r2SCAN+rVV10 predicts that tetrakis(dimethylamido)hafnium adsorbed on a full inhibitor layer of 2,2,6,6-tetramethyl-3,5-heptanedione (enol) (bound by Hthd → C11H19O2* + ½ H2; 1.9 per nm²), less one molecule per cell, on clean (0001) surface of ruthenium (simulation cell cross-section 1.57 nm²) has a closest approach of the molecule's H to any surface Ru atom of 2.01 angstrom, a z-position of the precursor Hf relative to the top heavy atom of the undisturbed layer of 0.3 angstrom and a net QTAIM (Bader) charge of the adsorbed species of 0.06 e.